Calculated properties

amorphous Ga-Zn oxide (Ga:Zn = 1:5), Zn atom (bonded to 4 O; 3.65 Å from the defect) at interstitial H (charge -1; as H on metal; nearest metals Zn at 1.7 Å, Ga at 1.8 Å, Zn at 2.2 Å, Zn at 3.0 Å and Zn at 3.1 Å) / HSE06 on r2SCAN geometries (remark: such values missed their lab check; a learned potential made the glass; usually not the lowest form at this charge) / C_Q(⁶⁷Zn) 25.8 MHz
amorphous indium zinc oxide with an atomic In:Zn ratio of 1:5, Zn atom (bonded to 4 O; 2.51 Å from the defect) at two interstitial H from a split H2 (charge 0; as one H on metal and a hydroxyl; the metals nearest to either H are Zn at 1.6 Å, Zn at 2.4 Å, Zn at 2.5 Å, In at 2.6 Å and In at 2.7 Å) / HSE06 on r2SCAN geometries (remark: such values missed their lab check; a learned potential made the glass; includes a lasting rearrangement of the glass) / C_Q(⁶⁷Zn) 11.4 MHz